r2SCAN+rVV10 gives an S atom (in CH3O3S; bonded to 3 O and C; accepting an H bond from O) of the adsorbed product of the step OH* + MeSO3H → O3SMe* + H2O on hydroxylated β-Ga$_{2}$O$_{3}$(010) surface with 5.8 terminal and 5.8 bridging OH groups per nm² (surface coverage 0.73 nm⁻²) (remark: the product may have lower forms) a shortest bond length S-O of 1.45 Å, a longest bond length S-O of 1.51 Å, a bond length S-C of 1.76 Å, a hydrogen-bond length from H to its acceptor (accepted from O) of 2.47 Å and a height above the adsorbate-free surface's top heavy atom of 0.8 Å.